Calculations on monoclinic K3Cu3MnF12 (C2/c) (double counting: following, kelvin: 1200) with PBEsol+DMFT at 1200 K, paramagnetic yield a maximum persistent local magnetic moment along one axis in the paramagnetic state (DMFT) of 3.9 μ_B and a largest equal-time local moment ⟨m_z²⟩^(1/2) from dynamical mean-field theory (DMFT) of 3.97 μ_B.

With PBEsol+DMFT at 600 K, paramagnetic, we obtain for monoclinic MgCoCl4 (P2/m) (double counting: following, kelvin: 600) a maximum persistent local magnetic moment along one axis in the paramagnetic state (DMFT) of 2.9 μ_B and a largest equal-time local moment ⟨m_z²⟩^(1/2) from dynamical mean-field theory (DMFT) of 2.91 μ_B.

With PBEsol+DMFT at 600 K, paramagnetic, we obtain for Na6PdI6Br2 (Fm-3m) (double counting: following, kelvin: 600) a maximum persistent local magnetic moment along one axis in the paramagnetic state (DMFT) of 1.0 μ_B and a largest equal-time local moment ⟨m_z²⟩^(1/2) from dynamical mean-field theory (DMFT) of 1.23 μ_B.

Calculations on monoclinic CrB2O4 (P2_1/c) (double counting: following, kelvin: 600) with PBEsol+DMFT at 600 K, paramagnetic yield a maximum persistent local magnetic moment along one axis in the paramagnetic state (DMFT) of 3.9 μ_B and a largest equal-time local moment ⟨m_z²⟩^(1/2) from dynamical mean-field theory (DMFT) of 3.98 μ_B.